DFT results

Compound  Symmetry  System  Method  Remark  Result
O-terminated TiN(111) with 1 ML O on the sites of the next N layer and H on 1/3 of the O atoms  -  reaction O-H* + MoCp2H2 → O-MoH(C5H5)2* + H2 (MoCp2H2 = bis(cyclopentadienyl)dihydridomolybdenum), slab cell with a surface area of 0.93 nm²  optB88-vdW//r2SCAN+rVV10  not checked against measurements  reaction energy from the separated reactants to the separated products 0.37 eV
Ca-doped polar orthorhombic ZrO$_{2}$ (Pca2₁) with Ca on 3.12% of cation sites and charge-compensating vacancies on 1.56% of O sites  -  uniform cation-plane-crossing switching path through Pbcm (oxygen crosses), (111) film, ε$_{biax}$ = 0%, one quasirandom Zr$_{31}$CaO$_{63}$ cell  HSE06 on r2SCAN+rVV10 geometries  not checked against measurements  ferroelectric switching barrier 163.2 meV per formula unit
amorphous oxide of Ga and Zn in the atomic ratio 2:1  -  O atom (neighbours Ga at 1.90 Å (which has 4 O), Zn at 1.98 Å (4 O), Zn at 2.05 Å (4 O), Zn at 2.10 Å (4 O); 1.75 Å from the defect) at an O vacancy (charge +2; the missing O was bonded to 2 Ga and 2 Zn; nearest metals Ga at 1.8 Å, Zn at 2.3 Å, Zn at 2.6 Å, Ga at 2.6 Å and Zn at 3.0 Å)  r2SCAN meta-GGA  such values missed their lab check; a learned potential made the glass; includes a lasting rearrangement of the glass  oxygen-17 quadrupolar coupling C_Q -5.81 MHz; electric field gradient asymmetry parameter 0.68
wurtzite GaN with 16.7% La on the cation sublattice  -  zero pressure, single Ga$_{40}$La$_{8}$N$_{48}$ SQS realization, lowest switching path found with all atoms free to move independently, 48 f.u.  r2SCAN+rVV10  not checked against measurements  ferroelectric switching barrier 65.9 meV per formula unit
diamond cubic Si  -  Si vacancy paired with a B substitutional ($\mathrm{V_{Si}}$–$\mathrm{B_{Si}}$), charge -1, spin 1, about C3v symmetry, nucleus: Si with 4 Si at 2.36 to 2.37 Å, 3.99 Å from the atom with the most spin, mean of 6 alike  r2SCAN on HSE06 geometries  -  spin density integrated over the atom's Voronoi cell 0.032 electrons
the reaction Al(N(CH3)2)Br2* → AlBr2* + N(CH3)2* on Al-terminated γ-TiAl(110)  -  -  rev-vdW-DF2  -  Al-N separation at the saddle point for the dissociating bond 3.25 angstrom; magnitude of the imaginary frequency at the transition state in the rigid-slab approximation 81 1/cm; net Bader charge of the adsorbate at the transition state -1.51 e; zero-point energy correction to the forward activation energy -0.05 eV
volume diffusion of S in fcc Cu  -  -  r2SCAN meta-GGA  this method missed its lab check  energy penalty for substitutional occupancy by S relative to its most stable state there 0.00 eV; relative energy of the substitutional S–vacancy pair on Cu sites, referenced to the most stable S state there 0.73 eV
cubic Pd  Fm-3m  $\mathrm{C_{i}}$ diffusion  PBEsol + harmonic transition-state theory on rescaled r2SCAN geometries and vibrations  the same calculation in r2SCAN missed its lab check on diffusivities; run without spin, though r2SCAN would give the crystal moments  log₁₀[D(100 °C)/(m² s⁻¹)] -24.8; log₁₀[D(400 °C)/(m² s⁻¹)] -16.5; log₁₀[D(800 °C)/(m² s⁻¹)] -12.7; apparent activation energy of the diffusion coefficient at 400 °C 1.37 eV; log₁₀[D₀/(m² s⁻¹)] at 400 °C -6.2